1. NbTeS₄ (space group C2/m, #12): r2SCAN+D3(BJ) density of states within about 0.4 eV of the Fermi level 0.492 states/eV per atom, highest zone-centre vibration of the computed cell 322.0 cm⁻¹
2. Al₂BPAs₂ (space group P3m1, #156): r²SCAN energy of formation -0.23 eV/atom
3. Ag2CdZrO4 (space group I-4): AK13 mean electron mass 0.59 m_e
4. TiNbPtAl₅ (space group Pmm2, #25): GGA-PBEsol (remark: without LO-TO splitting) top optical phonon 377 cm-1
5. TaRuAl (space group Imma, #74): PET-OMat-S (machine-learned potential) lowest optical phonon at the zone centre (negative if imaginary) -88.95 cm⁻¹
6. CrIr3 (space group P2/m): optB88-vdW (remark: not the ground state; doubtful: it includes the strain energy of another functional's geometry) energy of formation -0.12 eV/atom
7. AlRu2B2 (space group P4/mbm): MACE-MPA-0 (machine-learned potential) (remark: doubtful: it relaxed to a cell whose proportions differ from the given one's by over 8%) shear modulus (Hill average) 113.3 GPa, Young's modulus (Hill average) 306.6 GPa, elastic constant C11 460.6 GPa, elastic constant C12 279.6 GPa, elastic constant C13 276.1 GPa, elastic constant C33 557.2 GPa
8. YScAlN₃ (space group P3m1, #156), -1.6% uniaxial strain along [1-100]: r²SCAN mean transverse strain 0.440 %
9. Al₂AuCu₉ (space group P3̄m1, #164): WC (remark: doubtful: it includes the strain energy of another functional's geometry) energy of formation -0.12 eV/atom
10. Pt₂CuB (space group Imma, #74): r²SCAN density 15.11 g/cm³, mean distance to the nearest neighbour 2.124 Å, lattice constant a 5.466 Å, lattice constant b 7.229 Å, lattice constant c 5.167 Å, mean distance from the Cu site to its first shell of neighbours 2.103 Å
11. HfZrTi₂As₂ (space group I4mm, #107): MACE-MPA-0 (machine-learned potential) lowest optical phonon at the zone centre (negative if imaginary) 96.29 cm⁻¹
12. Mg₂Ga (space group P4/nmm, #129): MACE-MPA-0 (machine-learned potential) (remark: without LO-TO splitting) top optical phonon 270 cm-1